Calculated properties

SevenNet-0 (machine-learned potential) run on Zr2PtSe3Te2S (space group Cm, #8) (remark: doubtful: it includes the strain energy of another functional's geometry) finished: ΔE_f = -0.9 eV per atom
EV93 run on Al2AgCuTe4 (space group P1, #1), (001) biaxial strain, ε = +3% finished: calculated band gap E_g = 0.2 eV
PBEsol run on AlGaScN3 (space group P3m1, #156), [0001], [11-20] shear strain component = +1.8% finished: ε_s = 39
SevenNet-0 (machine-learned potential) run on TaY2P3O (space group Immm, #71) finished: lowest ω_opt(Γ) (< 0 if imaginary) = 42.40 cm^-1
HSE06 run on Fe3B (space group I-42m), -3.6% biaxial strain in the (100) plane, other dimensions held (remark: doubtful) finished: strain-induced change in total energy = 35.10 meV/atom, direction-averaged in-plane stress σ_ip (positive for tension) = -16.85 GPa
PBEsol+DMFT run on Ru2FeCrTa2 (space group C2/m, #12), uniaxially strained by +4.5% along [100] finished: largest lasting magnetic moment of any d shell in the paramagnetic regime = 1.044 μ_B, largest equal-time local magnetic moment of any d shell = 2.125 μ_B, quasiparticle mass enhancement = 1.599
PBEsol run on Ag4HF3 (space group Pm-3m) finished: harmonic mean of the directional hole effective masses = 0.477 m₀, second-order elastic constant C11 = 112.9 GPa, second-order elastic constant C12 = 65.19 GPa, second-order elastic constant C44 = -4.67 GPa
r2SCAN0 run on LiNbRhTl (space group F-43m) finished: calculated min. direct gap = 2.222 eV
HSE06 run on Fe2OTeCl2 (space group Pmmn, #59), external pressure of 1 GPa finished: total magnetic moment per atom = 1.3 μB per atom
r2SCAN run on Cr3MoNbC2 (space group Cm, #8), uniaxially strained by +2% along [001] finished: strain-induced change in total energy = 2.502 meV/atom, stress along the uniaxial loading direction (positive for tension) = 3.932 GPa
PBEsol run on Rh2Mo (space group I4/mmm, #139) finished: ΔE_f = -0.2 eV per atom
OFR2 run on CuSrSb2 (space group P4/nmm, #129) finished: volume = 26 A^3/atom
PBEsol run on NiCo3 (space group R-3m, #166), (0001) biaxial strain, ε = -3% (remark: doubtful) finished: strain-induced change in total energy = 36.15 meV/atom
HSE06 run on Al5CoRh2W2 (space group P1, #1), P1 atomic arrangement (remark: doubtful: it includes the strain energy of another functional's geometry) finished: ΔE_f = -0.5 eV per atom
PBEsol run on MnPt4Pd3 (space group I4/mmm) finished: lattice parameter along the a axis = 3.869 Å, unit-cell parameter c = 15.56 Å, ρ = 16.46 g/cm³, mean nearest-neighbour distance = 2.718 Å
mBJ run on SrPb4Se4S (space group Immm), -3% biaxial strain in the (100) plane finished: harmonic mean of the directional hole effective masses = 0.237 m₀
OFR2 run on Ta5C4N (space group R-3m, #166) finished: volume = 11 A^3/atom
GLLB-SC run on C4H5N3Se (space group P-1), on the lattice of C4H5N3S finished: calculated band gap E_g = 5.1 eV
PET-OMat-S (machine-learned potential) run on Pd4W3V5 (space group I4mm, #107), I4mm atomic arrangement with 33% mixed pairs finished: ΔE_f = -0.1 eV per atom
PET-OMat-S (machine-learned potential) run on Al2PAs (space group R-3m) finished: ΔE_f = -0.3 eV per atom
HSE06+D3 run on CdBi2S4 (space group R-3m), -1.5% uniaxial strain along [1-100] finished: calculated min. direct gap = 1.697 eV, strain-induced change in total energy = 1.464 meV/atom, stress along the uniaxial loading direction (positive for tension) = -1.205 GPa
PET-OMat-S (machine-learned potential) run on Cu3Pt2CoMn2 (space group Amm2, #38) finished: Voigt–Reuss–Hill shear modulus = 62.64 GPa, Young's modulus (Voigt–Reuss–Hill average) = 165.7 GPa, Poisson's ratio (Voigt–Reuss–Hill average) = 0.322, longitudinal wave speed c_L in a polycrystal = 4.505 km s⁻¹, polycrystalline shear wave velocity = 2.307 km s⁻¹, Debye temperature from elastic constants = 325.4 K
r2SCAN run on CoPd8Fe2 (space group C2/m, #12) finished: volume = 14 A^3/atom
r2SCAN run on Pt8Ir (space group I4/mmm, #139) finished: average DOS within approximately ±0.2 eV of the Fermi level = 1.702 states/eV per atom